Computed values

Calculations on orthorhombic Na2FeBr4 (space group Cmmm) (ferromagnetic alignment) with LDA yield a calculated band gap of 0.00 eV.

Calculations on trigonal AuSnCo6In4 (space group P3m1) with PBEsol yield a magnetic moment of 0.52 μB/atom.

With HSE06, we obtain for MnRh2Pt6 (space group C2/m) (on the lattice of MnRh2Ni6) a magnetic moment of 0.49 μB/atom.

With PET-OMat-S (machine-learned potential), we obtain for Mg2InN (space group R-3m) a lowest optical phonon at the zone centre (negative if imaginary) of 40.68 cm⁻¹.

With PBEsol, we obtain for Hf3Ir2PdGaAl2 (space group Amm2) (remark: doubtful: the k-mesh, or the interpolation on it, may be too coarse) a refractive index at 589 nm of 3.491.

With HSE06, we obtain for tetragonal CrPt9Ag2 (space group P4/mmm) (ferromagnetic) a magnetic moment of 0.27 μB/atom.

Calculations on MnAuIn (space group I4mm) with rMS-RPBEl yield a magnetic moment of 1.31 μB/atom.

With LDA, we obtain for tetragonal MnPb2 (space group I4/mcm) (lattice parameters set to MnSn2 values) a magnetic moment of 0.65 μB/atom.

With rev-vdW-DF2, we obtain for beta-molybdenum(IV) telluride (shear strain of +3.38% between the [001] and [010] directions) a density of states within about 0.4 eV of the Fermi level of 0.380 states/eV per atom, an energy relative to the unstrained cell of 2.445 meV/atom and a shear stress of 0.891 GPa.

Calculations on cubic Cs2AgRhCl6 (space group Fm-3m) with PET-OMAD-S (machine-learned potential) yield a longitudinal speed of sound in a polycrystal of 3.467 km/s, a transverse speed of sound in a polycrystal of 1.726 km/s and an elastic Debye temperature of 196.4 K.

Calculations on tetragonal Fe6GaMg (space group P4/mmm) with HSE06 (remark: doubtful: it relaxed to a cell whose proportions differ from the given one's by over 8%) yield a density of states within about 0.2 eV of the Fermi level of 0.364 states/eV per atom, a spin polarisation near the Fermi level of -35.84 % and a largest spin moment on one atom of 3.045 μB.

Calculations on rhombohedral Cs3TeO3F3 (space group R3) with PBEsol (remark: doubtful) yield a hole mass (harmonic mean over directions) of 9.188 m_e.